Calculated properties

Crystal	Space group	System	Functional	Remark	Result
AlGaN2	P3m1	-2.4% uniaxial strain along [11-20]	r²SCAN	-	average electron effective mass 0.26 m_0
Au₂GeS₄Sr	No. 23	-	GGA-PBEsol	doubtful	unit cell dimension a 6.323 angstrom; lattice parameter c 7.822 angstrom
Co₂Ge₂PdPt	No. 38	at 3 GPa	GGA-PBEsol	-	near-Fermi-level density of states (DOS, window half-width ≈ 0.4 eV) 0.755 states/eV per atom; maximum spin magnetic moment on a single atom 1.192 Bohr magnetons
Pb3STe2	Immm	-	mTASK	-	calculated lowest direct band-gap energy E_dir 1.532 eV
AsMgOY	No. 129	-	GGA-PBEsol	-	Debye temperature from elastic wave velocities 353.0 K
TiAl3-type InPd₃	No. 139	-	PET-OMat-S (machine-learned potential)	-	atomic volume 16.4 Å3/atom
Ge₂Hf₂Nb	No. 127	-	LDA	-	near-Fermi-level density of states (DOS, window half-width ≈ 0.2 eV) 0.468 states/eV per atom
lead carbonate	No. 59	-	SCAN	-	average electron effective mass 1.57 m_0